Computed values

ReAl2Si (space group #136), temperature: 300, mass of: Re, mass: 72.0 / Boltzmann equation in the hybrid HSE06, with Re's mass set to 72 / HSE06 Boltzmann-transport mean phonon thermal conductivity at room temperature with mass substitution on one element 15.32 W/(m·K) / κL along the highest-κL direction with one element's mass modified (BTE, HSE06, 300 K) 16.13 W/(m·K) / HSE06 Boltzmann-transport lattice thermal conductivity κl along the poorest-conducting direction at room temperature after mass substitution on one element 13.69 W/(m·K) / phonon thermal conductivity anisotropy (highest/lowest direction) at room temperature from the Boltzmann equation in HSE06, with mass substitution on one element 1.18 / average κL without isotope scattering at room temperature (HSE06 BTE, one element's mass modified) 15.43 W/(m·K) / HSE06-BTE average phonon linewidth normalized by frequency at room temperature with mass substitution on one element 0.67 %
ZnAlAsS (space group #160) / r2SCAN / magnetic moment 0.00 μ_B/atom
α-Be3N2 / r2SCAN / high-frequency dielectric constant ε∞ (r2SCAN) 4.31
Sc5Bi4Te (space group #87) / r²SCAN+rVV10 / formation energy from the elements -0.96 eV/atom
HfTe (space group #164) / r²SCAN+D4 / mean atomic volume 23.3 Å3/atom
BaVO3 (space group #194) / r2SCAN / density 6.05 g/cc / decomposition energy (negative if stable) 56 meV per atom / atomization energy per atom 6.02 eV/atom / N(EF) 0.24 per eV per atom
LiMg6Ga3 (space group #186) / r2SCAN / formation energy from the elements -0.12 eV/atom
MoO3 (space group Amm2), gap: G0W0 / derived from HSE06, and from the Bethe-Salpeter equation (on r²SCAN's bands, from G0W0's gap), with any spin-orbit correction / spin-orbit-corrected transition energy of the lowest dipole-allowed exciton 3.53 eV
Ta5W2Mo2B2(170) surface (space group #65) / r2SCAN / electron work function 4.60 eV
La2AsTe (space group #123) / r²SCAN+rVV10 / formation energy from the elements -1.83 eV/atom
Ca2N (space group #166) / optB86b-vdW / formation energy from the elements -0.91 eV/atom
YBiTeO6 (space group #19), temperature: 300 / r2SCAN / r2SCAN BTE lattice thermal conductivity along c at room temperature 1.77 W/(m·K)
MgGeTeO6 (space group P312) / r2SCAN / formation energy from the elements -1.62 eV/atom
TiTaRe2(111) surface (space group #123) / r2SCAN / surface energy σ 3.26 J m-2
TlYO3 (space group #165) / r2SCAN / density 7.59 g/cc / decomposition energy (negative if stable) 18 meV per atom / atomization energy per atom 5.23 eV/atom
Mg3Sb2 (space group I41/acd) / HSE06 / calculated lowest direct bandgap 1.74 eV
Cu3Ga2RhO6 (space group P63/mcm) / r²SCAN+U / calculated Eg 1.73 eV
Y2CS (space group #194), wavelength: 850, thickness: 600, diameter: 5, bias: 1.2, gap: HSE06, bands: hse06 / HSE06, with r²SCAN's spin-orbit correction / calculated photodiode band gap 0.66 eV
LaAsS (space group #62) / r²SCAN+D4 / mean atomic volume 23.8 Å3/atom
anti-B-sesquioxide-type Mg3N2 (space group C2/m) / r²SCANh / formation energy from the elements -0.83 eV/atom; vs lab value: Mg3N2 (Ia-3): formation enthalpy -460 kJ/mol (298 K)
Hf7SnO16 (space group #119) / PBEsol / incompressibility 175 GPa
AgGaGeSiP4 (space group I-4) / r²SCAN+rVV10 / calculated Eg 0.82 eV
ScGaS3 (space group P61) / r2SCAN / direction-averaged CLTE at room temperature (full QHA with r2SCAN) 8.9 ppm/K / percentage of the positive CTE contribution offset by negative-Grüneisen modes at room temperature (r2SCAN) 3 %
SrLaBi3Nb2O11Te(001) surface (space group #4) / r2SCAN / valence band maximum below the vacuum level 6.06 eV